{"compound": "As substituting for S in free-standing monolayer 1T-ZrS2", "method": "hybrid DFT (HSE06)", "remark": "a lower bound, as the guest's own compounds aren't counted; not checked against measurements", "E^f[D^0] at the Zr-rich limit, with solid As as the As reservoir [eV]": 0.42, "E^f[D^0] at the S-rich limit, with solid As as the As reservoir [eV]": 3.06}
{"compound": "gas-phase dissociative ionization e⁻ + SiMe2(OSiMe3)2 → (CH3)2SiOSi(CH3)2OSi(CH3)3⁺ + CH3 + 2 e⁻", "system": "parent molecule: octamethyltrisiloxane", "method": "B2GP-PLYP-D3(BJ)//ωB97X-D3(BJ)", "remark": "not checked against measurements", "0 K thermochemical limit for the reaction [eV]": 9.48}
{"compound": "breakdown of SiCl2(CH3)2 already adsorbed on iridium (111) into SiCl2CH3* and CH3*", "method": "RPBE//rev-vdW-DF2", "remark": "a lower path, on which other bonds change too, may exist; further bonds break past the saddle", "TS energy vs. gas-phase reactant [eV]": 2.00}
{"compound": "YNiB4", "space_group": "I4/mmm", "method": "DFT (r2SCAN)", "lattice parameter a [Å]": 7.511, "unit-cell parameter c [Å]": 8.507, "lab value": "a = 7.535, c = 8.526 Å (298 K)"}
{"compound": "interstitial H near the interface of SiO2 on the polar faces of 4H-SiC", "system": "4.7 Å into the 4H-SiC from interface 2, the C face, (000-1), of 4H-SiC against SiO2, bonded to 1 C + 1 Si at charge +1, bonded to 3 Si at charge -1", "method": "hybrid DFT (HSE06)", "remark": "one site in one model; a metastable level; this method missed its lab check", "ε(0/-1) − E_VBM, a-SiO2 [eV]": 3.65, "thermodynamic transition level (0/-1), energy below the conduction band minimum of amorphous SiO2 [eV]": 3.82}
{"compound": "bare W(110)", "system": "Si atom (in H7NSi3; bonded to 2 H and N, and to 2 W of the surface; Si-N 1.83 Å, Si-surface W 2.51 to 2.70 Å) of reacted trisilylamine (split into H8NSi3 (on W) and H (on W)), coverage 0.88 per nm²", "method": "RPBE ΔSCF on r²SCAN+rVV10 geometries", "remark": "not checked against measurements; other products may be lower", "Si 2p3/2 core-level shift with respect to gaseous SiH3(NSi2H6) (its Si bound to 3 H and N) after addition of the adsorbate-free surface work function [eV]": -2.28}
{"compound": "bare Ru(0001) slab", "system": "reaction Hf(NMe2)4 → C8H23HfN4* + H* (by C-H scission; Hf(NMe2)4 = tetrakis(dimethylamido)hafnium) at a full inhibitor layer of benzaldehyde (bound by benzaldehyde → C7H5O* + ½ H2; 2.5 per nm²), less one molecule per cell,, 1.57 nm² cell", "method": "r²SCAN+rVV10", "remark": "not checked against measurements", "saddle-point energy relative to the isolated reactants [eV]": -0.38, "ΔE‡ (from the adsorbed state) [eV]": 0.55, "shift of the transition-state energy by the inhibitor, inhibited less uninhibited surface, each at its best site [eV]": 3.19, "reaction energy from the separated reactants to the adsorbed products [eV]": -1.01}
{"compound": "gas-phase reaction CH2C(OH)CHCO → CH2C(CH)OH + CO", "method": "ωB97M-V//PBE0-D3(BJ)", "remark": "not checked against measurements; a species has a lower, rearranged form", "reaction enthalpy at 298 K [kJ/mol]": 289.3}
{"compound": "CF3CO(a) → CF3(a) + CO(a) on iodine-precovered rhodium (111) at 4.0 I nm⁻²", "system": "1.01 nm² cell", "method": "r²SCAN+rVV10//rev-vdW-DF2", "remark": "the same calculation in rev-vdW-DF2 missed its lab check on clean surfaces' barriers; the slab's lower magnetic state isn't used", "activation barrier relative to the adsorbed reactant [eV]": 1.49, "reverse activation barrier from the separately adsorbed products [eV]": 2.45, "change in apparent activation energy relative to the clean surface, both measured from the gas phase [eV]": 0.28}
{"compound": "gas-phase dissociative electron attachment e⁻ + SnCl3(OPh) → SnCl2(OPh) + Cl⁻", "method": "r²SCAN-D4//ωB97X-D3(BJ)", "remark": "not checked against measurements", "0 K thermochemical limit for the reaction [eV]": -0.31}
{"compound": "polar orthorhombic ZrO2 (space group 29) with cation-site Ca at 3.12% and compensating O vacancies on 1.56% of the O sublattice", "system": "(001) film at +1% biaxial strain, one quasi-random Zr31CaO63 cell", "method": "DFT (PBEsol)", "remark": "not checked against measurements", "⟨ε^S⟩, static relative permittivity": 27.5, "out-of-plane static relative permittivity of the film, strain-clamped": 29.2, "⟨ε_∞⟩": 5.43, "clamped static relative permittivity along a (long axis)": 23.3, "κ along b (static, fixed strain)": 30.1, "polar-axis (c) static dielectric constant, strain-clamped": 29.2}
{"compound": "HBr adsorbed on bare β-Ga2O3(010)", "system": "coverage 0.73 per nm², intact", "method": "r²SCAN+rVV10", "remark": "the surface is metastable, as it has a lower form; at best metastable, as a reacted form is lower in r2SCAN+rVV10", "E_def,surf [eV]": 0.11, "molecular deformation energy on adsorption [eV]": 0.00, "adsorbate-surface interaction energy E_int at the adsorbed geometry [eV]": -0.85, "nonlocal vdW term of the adsorption energy [eV]": -0.17, "ΔZPVE upon adsorption [eV]": 0.05, "maximum adsorbate vibrational wavenumber (harmonic approximation) [cm^-1]": 2541}
{"compound": "β-Si3N4 (0001) facet functionalized with NH2 at 6.0/nm² and NH at 6.0/nm²", "system": "C atom (in C3H12HfN3; bonded to 2 H, N and C) of the adsorbed product of the step N-Hf(NH2)(NEtMe)2* + NH3 → N-Hf(NH2)2(NEtMe)* + HNEtMe (earlier: Hf(NEtMe)4 binds at N-H and loses NEtMe as HNEtMe, then NH3 replaces the grafted group's NEtMe with NH2, releasing HNEtMe), coverage 0.67 per nm²", "method": "HSE06 ΔSCF on r²SCAN+rVV10 geometries", "remark": "its lab check passed, but had no case like this; the product may have lower forms", "binding energy E_b of the carbon 1s level with respect to the vacuum level of the surface without adsorbates (calibrated to one measured line) [eV]": 289.48}
{"compound": "alpha-As2Te3", "space_group": "C2/m", "system": "Ru(i), with the pure elements as reservoirs", "method": "rev-vdW-DF2 with HSE06 band edges", "remark": "a lower state may be missing; not checked against measurements", "ΔH_f (E_F = E_VBM + E_g/2) [eV]": 0.75, "most stable charge state with the Fermi level at midgap [e]": 2}
{"compound": "layered hexagonal (held flat) AlN with Zn on 8.33% of the cation sites and Si on 8.33% of the cation sites", "system": "clamped to the wurtzite phase's (0001) plane at +1% biaxial strain, one quasi-random Al40Zn4Si4N48 cell", "method": "HSE06 on r²SCAN+rVV10 geometries", "remark": "this method missed its lab check", "computed band gap (counting any defect levels) [eV]": 4.46}
{"compound": "wurtzite AlN with Sc on 16.7% of the cation sites", "system": "stress-free, one quasi-random Al40Sc8N48 cell, single domain", "method": "DFT (LDA)", "elastic tensor component C11 [GPa]": 346, "elastic tensor component C12 [GPa]": 152, "elastic tensor component C13 [GPa]": 131, "elastic tensor component C33 [GPa]": 269, "elastic tensor component C44 [GPa]": 106}
{"compound": "amorphous Al2O3 with 7.2 OH per nm²", "system": "reaction [C6H6N]* + WCl5 → Cl* + [C6H6N]WCl4 at a full inhibitor layer of aniline (bound by aniline + OH* → C6H6N* + H2O; 4.5 per nm²), 1.11 nm² cell", "method": "rev-vdW-DF2//r²SCAN+rVV10", "remark": "not checked against measurements; one patch of a glass that a learned potential made; the slab has a lower form", "reaction energy from the separated reactants to the adsorbed products [eV]": -0.62, "reaction energy including product desorption, relative to the separated reactants [eV]": -0.76}
{"compound": "iPrOH adsorbed on bare amorphous InGaZnO4", "system": "coverage 0.86 per nm², intact", "method": "RPBE-D3//r²SCAN+rVV10", "remark": "not checked against measurements; one small patch, and a learned potential made the glass", "energy of adsorption, negative when adsorption is favorable [eV]": -1.56}
{"compound": "zircon-type HfSiO4", "system": "Ge(Hf), charge -1, spin 1/2, about C2v symmetry, nucleus: O with 1 Si at 1.62 Å, 1 Ge at 2.17 Å and 1 Hf at 2.18 Å, 2.17 Å from the atom with the most spin, mean of 2 alike", "method": "hybrid DFT (HSE06)", "remark": "this charge is never the stable one", "¹⁷O HFC principal value A_ii (lowest in magnitude) [MHz]": -82.0, "oxygen-17 hyperfine interaction tensor eigenvalue with the middle absolute value [MHz]": -82.2, "oxygen-17 hyperfine interaction tensor eigenvalue farthest from zero [MHz]": -119, "core contribution to the ¹⁷O Fermi contact term [MHz]": 8.96}
{"compound": "anatase polymorph of TiO2 with 4 Ga and 4 Sb incorporated substitutionally at Ti sites for every 8 formula units", "system": "lowest arrangement found, stress-free, space group P2/c, the ideal anatase cell's axes a ≤ b", "method": "PBEsol on r²SCAN+rVV10 geometries", "remark": "not checked against measurements", "average Born effective charge of O along the a axis [e]": -2.04, "site-averaged b-axis Born effective charge of oxygen [e]": -2.04, "mean O Born charge Z* parallel to the c axis [e]": -2.01}
{"compound": "Al(C2H5)3Cl* + TiCl3* ⟶ Al(C2H5)2Cl* + Ti(C2H5)Cl3* step at the Al-terminated γ-TiAl (110) slab", "method": "rev-vdW-DF2", "remark": "this method missed its lab check; the barrier may be too low, as DFT didn't follow the whole path", "energy barrier measured from the isolated adsorbed reactants [eV]": 0.32}
{"compound": "Ir_2 cluster on the clean AlN(10-10) surface", "system": "unreacted with the surface", "method": "HSE06+D3(BJ)//r²SCAN+rVV10", "remark": "the same calculation in r2SCAN+rVV10 missed its lab check", "energy of the heaped or upright form less the flat-lying form [eV]": 1.70}
{"compound": "NbSi2", "space_group": "P6_222", "system": "niobium atoms randomly occupying silicon lattice sites, 5.8 per 100 lattice sites, or 9% of the Si sites", "method": "DFT (PBEsol)", "d_min(Nb–Nb) [Å]": 2.64, "smallest separation between any niobium atom and its nearest silicon neighbour [Å]": 2.56, "d_min(Si–Si) [Å]": 2.48}
{"compound": "gadolinium-doped Ga0.75Sc0.25N, hexagonal BN-like polymorph with planarity enforced, 12.5% cation-site doping", "system": "stress-free, one quasi-random Ga30Sc12Gd6N48 cell", "method": "DFT (LDA)", "remark": "not checked against measurements", "energy relative to the wurtzite-type (B4) structure [meV per formula unit]": 179.6}